ZnO, point defect Mn_Zn, charge +2, spin 3/2, about Cs symmetry, nucleus: Zn with 4 O at 1.93 to 2.13 Å, 3.32 Å from the atom with the most spin, mean of 2 alike
functional: PBEsol on HSE06 geometries
⁶⁷Zn quadrupolar coupling constant CQ: 24.7 MHz
atomic spin population (Voronoi partitioning): 0.007 electrons

gaseous SnI3, name: tin triiodide
functional: ωB97M-V without VV10//ωB97X-D3(BJ)
electric dipole moment: 1.11 D

amorphous oxide with a metal composition of In:Ga:Zn = 1:3:6, O atom (bonded to 1 In, 1 Ga and 1 Zn; 1.53 Å from the defect) at an O vacancy (charge +2; the missing O was bonded to 1 In and 3 Zn; nearest metals Zn at 2.2 Å, In at 2.4 Å, Zn at 2.8 Å, Ga at 3.0 Å and Zn at 3.0 Å)
functional: LAK on r2SCAN geometries
remark: such values missed their lab check; a learned potential made the glass
C_Q (e²qQ/h) of ¹⁷O: 4.26 MHz

pristine W(110), full inhibitor layer of FC6H4NH2 (bound by FC6H4NH2 → C6H5NF* + ½ H2), 1.48 nm² cell, 2.7 molecules per nm²
functional: r2SCAN+rVV10
mean N–W bond distance between adsorbate and surface: 2.19 Å
mean C–W bond distance between adsorbate and surface: 2.40 Å
mean Bader charge of the largest adsorbed fragment of a molecule: -1.65 e
dipole moment change per cell with respect to the uninhibited surface (positive end outward = positive): 0.93 e Å

hexagonal Pd2As, r2SCAN structure
functional: LAK
average carrier speed at the Fermi level: 5.05 ×10⁵ m/s

halfway point of the 1/2[1-11](110) slip path in a random bcc Mo0.5Ti0.5 alloy, without segregation
functional: RPBE on r2SCAN geometries
remark: not checked against measurements
GSFE: 783 mJ/m²

aqueous [Zn(CH3O3S)(H2O)5]⁺, octahedral, singlet, ligand bound by 1 sulfuryl O; ligand, in any protonation state: methanesulfonate
functional: ωB97M-V/SMD//B3LYP-D4 with 12 explicit outer waters
combined IAO charge of all outer-sphere H2O molecules: 0.28 e

OH-terminated amorphous SiO2 (4.1 OH nm⁻²), (1,3-cyclohexadiene)(p-cymene)ruthenium adsorbed on a full inhibitor layer of bis(dimethylamino)dimethylsilane (bound by SiMe2(NMe2)2 + H* → SiC4H12N* + C2H7N; 2.1 per nm²), less one molecule per cell,, 1.45 nm² cell, gas at 10 Pa
functional: transition-state theory on optB88-vdW//r2SCAN+rVV10
remark: not checked against measurements; one patch of a glass that a learned potential made; the reference layer relaxed to a lower form; the slab has a lower form; with estimated vibrations
log10 of the equilibrium site occupancy (fraction of sites) by the intact molecule at 250 °C, neglecting reactions: -3.4

amorphous HfO2 with 6.7 OH per nm², reaction Hf(NEtMe)4 → HfC12H32N4(H)* (in which the surface's O-H bond parts, with what it took from the surface in brackets; Hf(NEtMe)4 = tetrakis(ethylmethylamido)hafnium) at a full inhibitor layer of acetylacetone (enol) (bound by Hacac + OH* → C5H7O2* + H2O; 3.3 per nm²), less one molecule per cell,, 1.19 nm² cell
functional: rev-vdW-DF2//r2SCAN+rVV10
remark: not checked against measurements; crowded by its periodic images; one patch of a glass that a learned potential made
surface reaction barrier starting from the adsorbed state: 1.13 eV

pristine Ru(0001), reaction [C2H3O2]* + Ru(C6H6)(chd) → [C2H3O2]Ru(C6H6)* + chd (Ru(C6H6)(chd) = (benzene)(1,3-cyclohexadiene)ruthenium) at a full inhibitor layer of acetic acid (bound by AcOH → C2H3O2* + ½ H2; 7.6 per nm²), less one molecule per cell,, 1.57 nm² cell, gas at 10 Pa
functional: transition-state theory on r2SCAN+rVV10
remark: not checked against measurements; from a constrained structure, not a true saddle; with estimated vibrations
log10 of the net turnover frequency in s⁻¹ at 150 °C, neglecting competing reactions: -27.9
log10 of the net turnover frequency in s⁻¹ at 250 °C, neglecting competing reactions: -22.4
log10 of the net turnover frequency in s⁻¹ at 350 °C, neglecting competing reactions: -18.8

clean Ta-terminated θ-TaN(0001) surface with an adsorbed Bi_2 cluster, unreacted with the surface
functional: RPBE
remark: the same calculation in r2SCAN+rVV10 missed its lab check
energy of the heaped or upright form less the flat-lying form: 3.67 eV

gas-phase dissociative ionization e⁻ + YCp3 → YCp2 + Cp⁺ + 2 e⁻
functional: r2SCAN-D4//ωB97X-D3(BJ)
remark: not checked against measurements
thermochemical onset at 0 K: 12.08 eV

SiF4 surface species on an WSi2(112) slab (tetragonal, Si-terminated)
functional: r2SCAN+rVV10//rev-vdW-DF2
remark: the same calculation in rev-vdW-DF2 missed its lab check
energy of adsorption (negative = exothermic): -0.26 eV
formation energy relative to HF(g), SiH4(g) and H2(g): -5.80 eV

gaseous TaI, name: tantalum monoiodide
functional: PBE0-D3(BJ)//ωB97X-D3(BJ)
remark: not checked against measurements; includes a large, rough spin-orbit shift; an electronic state is unsure; probably a little low, as the bonds to iodine come out too short
vertical electron detachment energy of the anion: 1.62 eV

Si(100)-2×1 surface saturated with H–Si–Si–OH dimers, all oriented the same way within a row, surface Si atom (bonded to 3 Si, and to Ru of the adsorbate; 3.0 Å below the adsorbate-free surface's top heavy atom) beside reacted RuO4 (split into O2Ru (on Si) and 2 × O (on Si)), coverage 0.85 per nm²
functional: r2SCAN on r2SCAN+rVV10 geometries
remark: other products may be lower
ground-state partial charge on Si from Bader analysis: 0.51 e
final-state Bader charge of Si, including the core-hole charge: -1.22 e

CoCp(CO)2 adsorbed on bare TiN(100), coverage 0.86 per nm², intact
functional: r2SCAN+rVV10
remark: partly dissociated, with a bond stretched by over 18%
net charge of the adsorbed species by Bader partitioning: -0.94 e
ΔΦ_ads: 1.11 eV